Computed values

Within DFT-r2SCAN, Ni2AuSn2 [P3m1, #156] is found to have an enthalpy of formation of -0.2 eV per atom.

Co8Sn [I4/mmm] was studied in DFT-r2SCAN, where its enthalpy of formation equals 0.1 eV per atom.

Within DFT-PBEsol, BaMnP2O7 [P-1, #2] is found to have an enthalpy of formation of -2.5 eV per atom.

Within SCAN+rVV10, Hf2TiSiGe [Pmc21, #26] is found to have an enthalpy of formation of -0.8 eV per atom.

Fe12GaSn [P2/m, #10] was studied in PET-OMat-S (machine-learned potential), where its enthalpy of formation equals 0.0 eV per atom.

Within HSE06+D3(BJ), Bi4Sb2S2Te7 [P1] (remark: doubtful: it includes the strain energy of another functional's geometry) is found to have an enthalpy of formation of -0.2 eV per atom.

Al5PSb3As [Cm] was studied in SCAN (remark: doubtful: it includes the strain energy of another functional's geometry), where its enthalpy of formation equals -0.4 eV per atom.

Within PET-OMat-S (machine-learned potential), Co2Cu5 [C2/m, #12] is found to have an enthalpy of formation of 0.1 eV per atom.

Within SCAN+rVV10, Sr3Ga2P4 [C2/c, #15] (remark: doubtful: it includes the strain energy of another functional's geometry) is found to have an enthalpy of formation of -1.0 eV per atom.

Within DFT-HSE06, CsCo2P2 [I4/mmm] (remark: doubtful: it includes the strain energy of another functional's geometry) is found to have an enthalpy of formation of -0.4 eV per atom.

Within DFT-HSE06, V2MoSi2 [P4/mbm, #127] is found to have an enthalpy of formation of -0.5 eV per atom.

TiNbCo2Cu [Pmc21, #26] was studied in DFT-r2SCAN, where its enthalpy of formation equals -0.1 eV per atom.

ZrAuCu [P-6m2] was studied in MACE-MPA-0 (machine-learned potential), where its enthalpy of formation equals -0.4 eV per atom.

A 2D slab of NbW3S8 [Pm, #6] (1L) was studied in r2SCAN+D3(BJ), where its enthalpy of formation equals -1.0 eV per atom.

VTa3NbC5 [R3m, #160] was studied in optB88-vdW (remark: doubtful: it includes the strain energy of another functional's geometry), where its enthalpy of formation equals -0.7 eV per atom.

Ti3Ag [P4/nmm, #129] was studied in DFT-PBEsol, where its enthalpy of formation equals 0.0 eV per atom.

Ni6SbTe2 [I4mm] was studied in DFT-HSE06 (remark: doubtful: it includes the strain energy of another functional's geometry), where its enthalpy of formation equals -0.2 eV per atom.

Within DFT-r2SCAN, Ba2VO4 [I4/mmm, #139] is found to have an enthalpy of formation of -3.0 eV per atom.

Within DFT-PBEsol, Ru3Co2Ni2 [Cm, #8] is found to have an enthalpy of formation of 0.1 eV per atom.

Within DFT-r2SCAN, Ti3MoPt [Cmcm, #63] is found to have an enthalpy of formation of -0.6 eV per atom.

Within DFT (LDA), CoCu4Al5 [C2/m, #12] (remark: doubtful: it includes the strain energy of another functional's geometry) is found to have an enthalpy of formation of -0.3 eV per atom.

Within PET-OMat-S (machine-learned potential), Hf3PdNi2Al3 [P-62m, #189] is found to have an enthalpy of formation of -0.7 eV per atom.

La8SiGe7 [Cm, #8] was studied in vdW-DF-C09 (remark: doubtful: it includes the strain energy of another functional's geometry), where its enthalpy of formation equals -0.9 eV per atom.

BaMg5Al2 [Immm, #71] was studied in DFT-HSE06, where its enthalpy of formation equals -0.1 eV per atom.